monoclinic Ag2Al2TeSe3 (#6) by GGA-PBEsol => density of states within about 0.4 eV of the Fermi level 0.048 states/eV per atom, shear modulus (Hill average) 15.67 GPa, Young's modulus (Hill average) 42.47 GPa, highest zone-centre vibration of the computed cell 410.9 cm⁻¹, energy of mixing from AgAlTe2 and AgAlSe2 in the Pmn21 structure 11.42 meV/atom, Poisson's ratio (Hill average) 0.355